Calculated properties

We ran r2SCAN ΔSCF on r2SCAN+rVV10 geometries on a surface Ti atom (bonded to 5 N, and to C of the adsorbate; 0.2 Å above the adsorbate-free surface's top heavy atom) beside intact adsorbed tricarbonyl(1,3-cyclohexadiene)ruthenium on bare TiN(100) (coverage 0.86 per nm²) (remark: its lab check passed, but had no case like this) and found that its Ti 2p3/2 binding energy shift relative to the substrate peak is 0.04 eV, its Ti 2p3/2 BE shift from the substrate line (initial-state part only) is 0.07 eV and its final-state contribution to the Ti 2p3/2 core-level shift relative to the substrate peak is -0.03 eV.
We ran r2SCAN ΔSCF on r2SCAN+rVV10 geometries on a surface Ti atom (bonded to 7 Si, and to Cl of the adsorbate; 0.1 Å above the adsorbate-free surface's top heavy atom) beside reacted AlCl3 (inserted into a surface bond) on bare C54-phase TiSi2(001) (coverage 0.64 per nm²) (remark: its lab check passed, but had no case like this; the thin slab distorts; the surface is metastable, as it has a lower form; other products may be lower) and found that its Ti 2p3/2 binding energy shift relative to the substrate peak is 0.67 eV, its Ti 2p3/2 BE shift from the substrate line (initial-state part only) is 1.03 eV and its final-state contribution to the Ti 2p3/2 core-level shift relative to the substrate peak is -0.36 eV.
When a surface Ti atom (bonded to 5 O, and to Cl of the adsorbate; 0.6 Å below the adsorbate-free surface's top heavy atom) beside the adsorbed product of the step MoO2Cl2 → MoO2Cl* + Cl* on clean anatase TiO2(101) surface (coverage 0.86 per nm²) is calculated with r2SCAN ΔSCF on r2SCAN+rVV10 geometries (remark: its lab check passed, but had no case like this; the product may have lower forms; less sure for a transition metal in a compound), the Ti 2p3/2 binding energy shift relative to the substrate peak is 0.10 eV, the Ti 2p3/2 BE shift from the substrate line (initial-state part only) is 0.07 eV and the final-state contribution to the Ti 2p3/2 core-level shift relative to the substrate peak is 0.03 eV.